DFT results

Task: estimate the OFR2 result for gadolinium hydride (GdH3) [P6_3/mmc].
Answer: net moment 1.75 μB per atom

Task: estimate the PBEsol+SOC result for FeCoRuGe [P3m1] (3 + 3 superlattice).
Answer: density of states within about 0.4 eV of the Fermi level 0.837 states/eV per atom, largest spin moment on one atom 2.902 μB and largest orbital moment on one atom, in size 0.073 μB

Task: estimate the SevenNet-l3i5 (machine-learned potential) result for lanthanum yttrium aluminum oxide (LaYAl2O6) [P4/mmm] (SL with (m, n) = (1, 1)).
Answer: shear modulus (Hill average) 115.0 GPa, Young's modulus (Hill average) 289.2 GPa, Poisson's ratio (Hill average) 0.257, longitudinal speed of sound in a polycrystal 7.745 km/s, transverse speed of sound in a polycrystal 4.428 km/s and elastic Debye temperature 664.9 K

Task: estimate the OFR2 result for ZrHfSSe3 [Pm] (remark: doubtful).
Answer: mean electron mass 0.55 electron masses

Task: estimate the SG4 result for Nb3Tl intermetallic [Pm-3n].
Answer: energy of formation 0.13 eV per atom

Q: What does optB86b-vdW give for TaAl2 intermetallic [Pnma]?
A: The density of states within about 0.4 eV of the Fermi level is 0.397 states/eV per atom.

Task: estimate the HSE06+D3 result for Lu2H2ClI3 [P3m1].
Answer: volume 24.4 Å³ per atom

Q: What does DFT (PBEsol) give for copper thallium indium selenide (Cu2TlInSe4) [P222_1] (SL with (m, n) = (2, 2))?
A: The volume is 24.5 Å³ per atom.

Task: estimate the mBEEF result for Ti4CdAu intermetallic [P4/mmm] (SL with (m, n) = (1, 1)).
Answer: density of states within about 0.4 eV of the Fermi level 0.779 states/eV per atom

Q: What does rev-vdW-DF2 give for a nanosheet of InSb2Te4 (2L, θ = 180°, Te atop Te) (remark: doubtful)?
A: The density of states within about 0.2 eV of the Fermi level is 0.519 states/eV per atom.

Task: estimate the sX-LDA result for a sheet of Pb2Bi2S5.
Answer: computed smallest direct gap 1.162 eV

Task: estimate the r2SCAN meta-GGA result for Ag [Im-3m] (remark: doubtful).
Answer: mean distance to the nearest neighbour 2.832 Å

Task: estimate the HSE06 hybrid DFT result for Sn4Ca2Se3S3 [P2/c] (SL with (m, n) = (2, 2)).
Answer: volume 25.9 Å³ per atom

Task: estimate the DFT (PBEsol) result for BaSrCaIn2Sb4 [Cm] (1 + 1 superlattice).
Answer: energy of formation -0.70 eV per atom

Task: estimate the LDA (VWN) result for SrY2S4 [P2/m].
Answer: computed band gap 1.41 eV
When SrY2S4 (orthorhombic, Pnma) is measured, the band gap is 3.1 eV.

Q: What does r2SCAN meta-GGA give for cadmium mercury selenide (CdHgSe2) [R-3m]?
A: The energy of formation is -0.36 eV per atom.

Q: What does PBEsol+D3 give for AgAu intermetallic [P4/nmm] (SL with (m, n) = (4, 4))?
A: The volume is 16.7 Å³ per atom.

Task: estimate the DFT (PBEsol) result for C15 Os2La.
Answer: density 15.35 g/cm³, mean distance to the nearest neighbour 2.864 Å, lattice constant a 7.660 Å and mean distance from La to its 16 nearest neighbours 3.211 Å
As measured, Os2La (Fd-3m) has a = 7.737 Å (C15).

Q: What does SevenNet-0 (machine-learned potential) give for CsScO2 [R-3m]?
A: The bulk modulus is 100 GPa.

Q: What does HSE06 hybrid DFT give for strontium vanadium oxide (Sr2VO3) [P-3m1] (remark: not the ground state)?
A: The energy of formation is -2.57 eV per atom.

Task: estimate the MS-PBEl result for Zr4CuZnGa2 intermetallic [R-3m].
Answer: density of states within about 0.4 eV of the Fermi level 0.659 states/eV per atom

Task: estimate the HSE06 hybrid DFT result for CoAgCu4 intermetallic [Amm2] (SL with (m, n) = (1, 1)).
Answer: computed band gap 0.00 eV

Q: What does r2SCAN meta-GGA give for PtAuAg2 intermetallic [R-3m] (SL with (m, n) = (4, 4))?
A: The energy of formation is -0.07 eV per atom.

Q: What does rigid-ion Morse (force field) give for magnesium zinc oxide (MgZnO2) [P4/mmm] (SL with (m, n) = (1, 1))?
A: The shear modulus (Hill average) is 106.4 GPa, the Young's modulus (Hill average) is 266.1 GPa, the Poisson's ratio (Hill average) is 0.251, the longitudinal speed of sound in a polycrystal is 7.669 km/s, the transverse speed of sound in a polycrystal is 4.423 km/s and the elastic Debye temperature is 695.5 K.